Calculated properties

compound & symmetry & system & functional & remark & result \\
\hline
Ge$_2$HfSi$_2$Ti & C2, #5 & - & TPSS & - & DOS near E$_F$ (about ±0.4 eV) 0.335 states/eV per atom \\
Mn3Ti2NbP6 & P-31m & - & DFT (PBE) & - & DOS near E$_F$ (about ±0.4 eV) 0.690 states/eV per atom; spin polarization near the Fermi level -18.98 %; largest local spin magnetic moment μ$_{spin}$ 2.369 μB; E$_{mix}$ (ref. MnTiP$_2$ and MnNbP$_2$, both P$\bar{3}$m1) 4.962 meV/atom \\
C15 HfW$_2$ & Fd$\bar{3}$m, #227 & Hf-site Na ($\mathrm{Na_{Hf}}$), substituted fraction x = 1/8 & optB86b-vdW & - & DOS near E$_F$ (about ±0.4 eV) 0.620 states/eV per atom \\
Zr-Ni compound ZrNi$_2$ & Fd$\bar{3}$m, #227 & - & DFT (PBEsol) & - & DOS near E$_F$ (about ±0.4 eV) 1.018 states/eV per atom \\
NbW$_2$MoS$_8$ (niobium tungsten molybdenum sulfide) & P$\bar{6}$m2, #187 & neutral interstitial W ($\mathrm{W_{i}}$), calculated in a cell of 36 atoms & r²SCAN+SOC & doubtful: the cells may differ in a second way, such as a distortion that only some of them made, so their differences needn't come from the stated change & DOS near E$_F$ (about ±0.4 eV) 0.353 states/eV per atom \\
Ti-Nb-Mo-Al compound Ti$_2$NbMoAl$_{12}$ & Pmmm, #47 & - & rev-vdW-DF2 & - & DOS near E$_F$ (about ±0.4 eV) 0.298 states/eV per atom \\
ε-CW$_2$ & - & C-site Cl ($\mathrm{Cl_{C}}$) (site 1 of 2), substituted fraction x = 1/9 & DFT (PBEsol) & - & DOS near E$_F$ (about ±0.4 eV) 0.567 states/eV per atom \\
PdAu & R-3m & neutral Au vacancy, 32-atom cell & r2SCAN meta-GGA & doubtful & DOS near E$_F$ (about ±0.4 eV) 0.638 states/eV per atom \\
CuO (copper oxide) & P4$_2$/mmc, #131 & O-site N ($\mathrm{N_{O}}$), x_N = 25% & DFT (PBE) & - & DOS near E$_F$ (about ±0.4 eV) 0.449 states/eV per atom \\
Lu-Zr-Au compound LuZrAu$_4$ & C2/m, #12 & - & r2SCAN meta-GGA & - & DOS near E$_F$ (about ±0.4 eV) 0.304 states/eV per atom \\
As$_3$Ni$_4$Se$_5$ & R3, #146 & Ni-site Mg ($\mathrm{Mg_{Ni}}$) (next to 3 As and 3 Se), substituted fraction x = 1/8 & DFT (PBEsol) & - & DOS near E$_F$ (about ±0.4 eV) 0.464 states/eV per atom \\
WMoC (tungsten molybdenum carbide) & Pnc2, #30 & C-site F ($\mathrm{F_{C}}$) (next to 4 Mo and 2 W), x_F = 25% & r2SCAN meta-GGA & - & DOS near E$_F$ (about ±0.4 eV) 0.574 states/eV per atom \\
L12 Co$_3$Ta & Pm$\bar{3}$m, #221 & neutral Ta vacancy defect ($\mathrm{v_{Ta}}$), calculated in a cell of 32 atoms & r2SCAN meta-GGA & - & DOS near E$_F$ (about ±0.4 eV) 0.617 states/eV per atom; spin polarization near the Fermi level -83.34 %; net spin magnetization integrated over the cell 19.53 μB; largest local spin magnetic moment μ$_{spin}$ 1.357 μB \\
zinc-blende Sn$_{0.5}$Ge$_{0.5}$ & - & - & PBE+D3 & - & DOS near E$_F$ (about ±0.4 eV) 0.077 states/eV per atom \\
HfZrNbN$_3$ (hafnium zirconium niobium nitride) & Imm2, #44 & Nb-site Ta ($\mathrm{Ta_{Nb}}$), x_Ta = 20% & revPBE & - & DOS near E$_F$ (about ±0.4 eV) 0.329 states/eV per atom \\
Na-Li-Hg compound NaLiHg & P$\bar{6}$m2, #187 & - & LAK & - & DOS near E$_F$ (about ±0.4 eV) 0.461 states/eV per atom \\
Hf-Nb-Al compound Hf$_3$Nb$_2$Al$_3$ & P6$_3$/mcm, #193 & - & DFT (PBE) & - & DOS near E$_F$ (about ±0.4 eV) 0.713 states/eV per atom \\
Ta$_2$NbC$_3$ (tantalum niobium carbide) & Immm, #71 & - & r2SCAN meta-GGA & - & DOS near E$_F$ (about ±0.4 eV) 0.307 states/eV per atom \\
Pt$_3$Ni$_5$Si$_8$ (platinum nickel silicide) & Pm, #6 & - & DFT (PBE) & - & DOS near E$_F$ (about ±0.4 eV) 0.307 states/eV per atom \\
CHf$_2$NZr & R3m, #160 & N-site P ($\mathrm{P_{N}}$), substituted fraction x = 1/7 & LAK & doubtful: the average over energy may be far from the value at the Fermi level itself, and can even change the other way & DOS near E$_F$ (about ±0.4 eV) 0.429 states/eV per atom \\
S$_2$Se$_2$TiZr & P$\bar{3}$m1, #164 & neutral Se vacancy defect ($\mathrm{v_{Se}}$), calculated in a cell of 24 atoms & DFT-LDA & doubtful & DOS near E$_F$ (about ±0.4 eV) 0.391 states/eV per atom \\
CGeSiSn & Pm, #6 & neutral Si vacancy defect ($\mathrm{v_{Si}}$) (next to 4 Ge), calculated in a cell of 24 atoms & DFT (PBE) & - & DOS near E$_F$ (about ±0.4 eV) 0.158 states/eV per atom \\
MgCu4Sn & F-43m & Bi substituting for Sn, 1 in 4 & DFT-LDA & - & DOS near E$_F$ (about ±0.4 eV) 0.204 states/eV per atom \\
MoS$_2$Se$_2$Ti & P3m1, #156 & - & GFN1-xTB (tight binding) & doubtful: it relaxed to a cell whose proportions differ from the given one's by over 8% & DOS near E$_F$ (about ±0.4 eV) 0.517 states/eV per atom \\